Simulation summary

When Au4Ir3La8Rh (No. 166) is calculated with r²SCAN, the absorption of a small sphere in water (400 to 700 nm) is 18 μm²/μm³ and the absorption of a small sphere in water (700 to 1350 nm) is 5.3 μm²/μm³.
When AlNiTa2 (No. 99) is calculated with r²SCAN, the absorption of a small sphere in water (400 to 700 nm) is 14 μm²/μm³ and the absorption of a small sphere in water (700 to 1350 nm) is 4.8 μm²/μm³.
When Cu6Pt6Y (No. 71) is calculated with r²SCAN, the absorption of a small sphere in water (400 to 700 nm) is 15 μm²/μm³ and the absorption of a small sphere in water (700 to 1350 nm) is 4.3 μm²/μm³.
We ran r²SCAN on GePRu2Sr (No. 107) and found that its absorption of a small sphere in water (400 to 700 nm) is 16 μm²/μm³ and its absorption of a small sphere in water (700 to 1350 nm) is 8.6 μm²/μm³.
When CaCuGa (No. 12) is calculated with r²SCAN, the absorption of a small sphere in water (400 to 700 nm) is 21 μm²/μm³ and the absorption of a small sphere in water (700 to 1350 nm) is 5.3 μm²/μm³.
When Ag2InSr4 (No. 166) is calculated with r²SCAN, the absorption of a small sphere in water (400 to 700 nm) is 44 μm²/μm³ and the absorption of a small sphere in water (700 to 1350 nm) is 5.5 μm²/μm³.
We ran r²SCAN on CaLa2P6Ru6 (No. 71) and found that its absorption of a small sphere in water (400 to 700 nm) is 16 μm²/μm³ and its absorption of a small sphere in water (700 to 1350 nm) is 7.2 μm²/μm³.
We ran r²SCAN on In6LaPt (No. 123) and found that its absorption of a small sphere in water (400 to 700 nm) is 12 μm²/μm³ and its absorption of a small sphere in water (700 to 1350 nm) is 4.6 μm²/μm³.
We ran r²SCAN on RhZn6 (No. 225) and found that its absorption of a small sphere in water (400 to 700 nm) is 14 μm²/μm³ and its absorption of a small sphere in water (700 to 1350 nm) is 6.7 μm²/μm³.
We ran r²SCAN on MoPd3Pt4 (I4/mmm) and found that its absorption of a small sphere in water (400 to 700 nm) is 10 μm²/μm³ and its absorption of a small sphere in water (700 to 1350 nm) is 2.2 μm²/μm³.
We ran r²SCAN on Rh3Al4 (R-3m) and found that its absorption of a small sphere in water (400 to 700 nm) is 24 μm²/μm³ and its absorption of a small sphere in water (700 to 1350 nm) is 7.1 μm²/μm³.
We ran r²SCAN on La3Ni7Ga4 (C2/m) and found that its absorption of a small sphere in water (400 to 700 nm) is 16 μm²/μm³ and its absorption of a small sphere in water (700 to 1350 nm) is 4.8 μm²/μm³.
When Mo2Ni (No. 139) is calculated with r²SCAN, the absorption of a small sphere in water (400 to 700 nm) is 8.2 μm²/μm³ and the absorption of a small sphere in water (700 to 1350 nm) is 2.9 μm²/μm³.
We ran r²SCAN on Pd7Sc3Si4 (No. 12) and found that its absorption of a small sphere in water (400 to 700 nm) is 17 μm²/μm³ and its absorption of a small sphere in water (700 to 1350 nm) is 5.9 μm²/μm³.
When Li13Si4 (No. 55) is calculated with r²SCAN, the absorption of a small sphere in water (400 to 700 nm) is 13 μm²/μm³ and the absorption of a small sphere in water (700 to 1350 nm) is 6.5 μm²/μm³.
We ran r²SCAN on Al7CaZn5 (No. 44) and found that its absorption of a small sphere in water (400 to 700 nm) is 6.0 μm²/μm³ and its absorption of a small sphere in water (700 to 1350 nm) is 1.5 μm²/μm³.
When SrRuPdGe2 (I-4m2) is calculated with r²SCAN, the absorption of a small sphere in water (400 to 700 nm) is 16 μm²/μm³ and the absorption of a small sphere in water (700 to 1350 nm) is 7.2 μm²/μm³.
When BaMnCuAs2 (I-4m2) is calculated with r²SCAN, the absorption of a small sphere in water (400 to 700 nm) is 12 μm²/μm³ and the absorption of a small sphere in water (700 to 1350 nm) is 11 μm²/μm³.
We ran r²SCAN on GaHfIr4Zn2 (No. 123) and found that its absorption of a small sphere in water (400 to 700 nm) is 11 μm²/μm³ and its absorption of a small sphere in water (700 to 1350 nm) is 6.5 μm²/μm³.
When Au3CuTi4 (No. 99) is calculated with r²SCAN, the absorption of a small sphere in water (400 to 700 nm) is 13 μm²/μm³ and the absorption of a small sphere in water (700 to 1350 nm) is 4.0 μm²/μm³.
When Ca8Rh2Sr (No. 12) is calculated with r²SCAN, the absorption of a small sphere in water (400 to 700 nm) is 45 μm²/μm³ and the absorption of a small sphere in water (700 to 1350 nm) is 8.0 μm²/μm³.
We ran r²SCAN on BaCuMg (No. 139) and found that its absorption of a small sphere in water (400 to 700 nm) is 36 μm²/μm³ and its absorption of a small sphere in water (700 to 1350 nm) is 5.6 μm²/μm³.
When AlPt5Sn (No. 123) is calculated with r²SCAN, the absorption of a small sphere in water (400 to 700 nm) is 11 μm²/μm³ and the absorption of a small sphere in water (700 to 1350 nm) is 2.9 μm²/μm³.
When Pt3ScZn2 (No. 164) is calculated with r²SCAN, the absorption of a small sphere in water (400 to 700 nm) is 25 μm²/μm³ and the absorption of a small sphere in water (700 to 1350 nm) is 4.4 μm²/μm³.
When La2O2Sc4Sn3 (No. 139) is calculated with r²SCAN, the absorption of a small sphere in water (400 to 700 nm) is 15 μm²/μm³ and the absorption of a small sphere in water (700 to 1350 nm) is 6.2 μm²/μm³.
We ran r²SCAN on Al4GaZn7 (No. 164) and found that its absorption of a small sphere in water (400 to 700 nm) is 4.6 μm²/μm³ and its absorption of a small sphere in water (700 to 1350 nm) is 1.1 μm²/μm³.
When C15b MgNi4Y is calculated with r²SCAN, the absorption of a small sphere in water (400 to 700 nm) is 22 μm²/μm³ and the absorption of a small sphere in water (700 to 1350 nm) is 4.0 μm²/μm³.
We ran r2SCAN+rVV10 on MnNbS4 (No. 12) and found that its absorption of a small sphere in water (400 to 700 nm) is 16 μm²/μm³ and its absorption of a small sphere in water (700 to 1350 nm) is 6.4 μm²/μm³.
We ran r²SCAN on Cu3Ga2Sr (No. 191) and found that its absorption of a small sphere in water (400 to 700 nm) is 21 μm²/μm³ and its absorption of a small sphere in water (700 to 1350 nm) is 5.6 μm²/μm³.
We ran r²SCAN on AgIn2La3 (No. 123) and found that its absorption of a small sphere in water (400 to 700 nm) is 20 μm²/μm³ and its absorption of a small sphere in water (700 to 1350 nm) is 4.9 μm²/μm³.
When CuNbPd2 (No. 139) is calculated with r²SCAN, the absorption of a small sphere in water (400 to 700 nm) is 9.1 μm²/μm³ and the absorption of a small sphere in water (700 to 1350 nm) is 4.0 μm²/μm³.
We ran r²SCAN on Ge2Hf5Si2 (No. 64) and found that its absorption of a small sphere in water (400 to 700 nm) is 14 μm²/μm³ and its absorption of a small sphere in water (700 to 1350 nm) is 5.5 μm²/μm³.